PBEsol predicts that NbKN$_2$ (Fd$\bar{3}$m, #227) (remark: doubtful: two programs disagree under PBEsol) has a formation energy from the elements of -0.77 eV/atom.
vdW-DF2 predicts that Al$_4$PdSc$_5$ (P4/mmm, #123) has a formation energy from the elements of -0.55 eV/atom.
MS-PBEl gives ZrPdCuIn (F-43m) a formation energy from the elements of -0.56 eV/atom.
PBEsol+D3 predicts that ZnSiO$_3$ (R32, #155) (remark: doubtful: it includes the strain energy of another functional's geometry) has a formation energy from the elements of -2.19 eV/atom. In experiments on ZnSiO3 (phase not stated), the formation enthalpy is -294.6 kcal/mol (298 K).
PBEsol gives ordered Ta$_{0.5}$Nb$_{0.5}$CoSi$_2$ (P$\bar{4}$m2, #115) a formation energy from the elements of -0.37 eV/atom.
LDA predicts that SnSr$_2$Te$_3$ (P$\bar{3}$m1, #164) has a formation energy from the elements of -1.23 eV/atom.
r²SCAN predicts that Co$_2$VHf$_3$Ge$_3$ (Amm2, #38) has a formation energy from the elements of -0.57 eV/atom.
PBEsol predicts that Ga$_2$GeO$_5$ (C2/c, #15) has a formation energy from the elements of -1.79 eV/atom.
optPBE-vdW predicts that ordered MgS$_{0.25}$Se$_{0.5}$Te$_{0.25}$ (C222, #21) (remark: doubtful: it includes the strain energy of another functional's geometry) has a formation energy from the elements of -1.29 eV/atom.
r²SCAN gives RhCo$_3$Ru$_2$ (Pmm2, #25) a formation energy from the elements of 0.11 eV/atom.
HSE06 predicts that HgGeSe (P3m1) (remark: doubtful: it includes the strain energy of another functional's geometry) has a formation energy from the elements of -0.06 eV/atom.
PBEsol gives PbHg2S2Se (Cmc21) a formation energy from the elements of -0.22 eV/atom.
r²SCAN predicts that IrMn$_3$ (I4/mmm, #139) (remark: doubtful: it includes the strain energy of another functional's geometry) has a formation energy from the elements of 0.02 eV/atom.
r²SCAN gives CaMoSe4 (I41/a, No. 88) a formation energy from the elements of -0.84 eV/atom.
AM05 gives Al$_5$Ni$_2$Ti (Cm, #8) (remark: doubtful: it includes the strain energy of another functional's geometry) a formation energy from the elements of -0.35 eV/atom.
PBEsol predicts that Au$_3$Ge (Pm$\bar{3}$m, #221) has a formation energy from the elements of 0.08 eV/atom.
PBEsol gives Zr5FeZn4 (P4/mmm) a formation energy from the elements of -0.28 eV/atom.
PBEsol gives CuPt$_5$ (Cmmm, #65) a formation energy from the elements of -0.07 eV/atom.
vdW-DF3-opt1 gives Zr$_3$Se$_2$Te$_4$ (P$\bar{3}$m1, #164) a formation energy from the elements of -1.05 eV/atom.
MACE-MPA-0 (machine-learned potential) predicts that ordered AlP$_{0.625}$As$_{0.375}$ (Pm, #6) has a formation energy from the elements of -0.57 eV/atom.
PBEsol predicts that Bi$_2$Ni$_2$LaMg (P$\bar{3}$m1, #164) has a formation energy from the elements of -0.41 eV/atom.
PBEsol predicts that Ir$_2$TaMg (Fm$\bar{3}$m, #225) has a formation energy from the elements of -0.51 eV/atom.
WC gives Al$_5$Pt$_3$ (C2/m, #12) (remark: doubtful: it includes the strain energy of another functional's geometry) a formation energy from the elements of -0.66 eV/atom.
PET-OMAD-S (machine-learned potential) gives AuHgTa$_6$ (P4/mmm, #123) a formation energy from the elements of -0.01 eV/atom.
r²SCAN gives Ti$_2$ZrCa$_3$O$_9$ (P$\bar{3}$m1, #164) (remark: doubtful: it includes the strain energy of another functional's geometry) a formation energy from the elements of -3.43 eV/atom.
PBEsol gives Ge$_2$SnS$_2$Te (P$\bar{3}$m1, #164) a formation energy from the elements of -0.25 eV/atom.
LDA predicts that Al$_3$Ni$_2$ (I4/mmm, #139) (remark: doubtful: it includes the strain energy of another functional's geometry) has a formation energy from the elements of -0.55 eV/atom. Experimentally, Al3Ni2 (hexagonal, P-3m1) has a formation enthalpy of -282.4 kJ/mol, or -0.5854 eV/atom (298 K).
r²SCAN predicts that AlNb$_4$GeC$_2$ (P$\bar{6}$m2, #187) has a formation energy from the elements of -0.61 eV/atom.
HSE06 gives V$_7$Ge (Pm$\bar{3}$, #200) a formation energy from the elements of -0.25 eV/atom.
PBEsol predicts that YCuS$_2$ (P$\bar{4}$m2, #115) has a formation energy from the elements of -1.20 eV/atom.
r²SCAN gives AlNi$_2$Ta$_2$ (P4/mbm, #127) a formation energy from the elements of -0.31 eV/atom.
PBEsol predicts that GaCu$_2$AuS$_4$ (P1, #1) has a formation energy from the elements of -0.32 eV/atom.